Simulation summary

YSc2Al2N5 in C2/m
functional: PET-MAD-S 1.6+D3(BJ) (machine-learned potential)
G_H: 140.0 GPa
aggregate Young's modulus Y (VRH): 340.3 GPa

tetragonal Ta2Si (ditantalum silicide) in I4/mcm, Hf on the Ta site (Hf(Ta)), Hf doping level: 25%
functional: DFT (PBEsol)
N(E) within ~0.4 eV of E_F: 0.562 states/eV per atom